First-principles data

Within PBEsol, randomly placed Ni atoms on Cu sites in Cu [Fm-3m] (25.0 per 100 lattice sites) is found to have a typical nearest-neighbour Ni–Ni separation of 2.46 Å, a typical interatomic distance from nickel to the closest copper atom of 2.47 Å and a typical nearest-neighbour Cu–Cu separation of 2.48 Å.